DFT results

DFT-r2SCAN run on rhodium telluride (Rh3Te2) (Cmcm), (110) face finished: WF = 4.67 eV
DFT-r2SCAN run on Ni-Pd compound NiPd3 (Pm-3m), (211) face finished: WF = 4.75 eV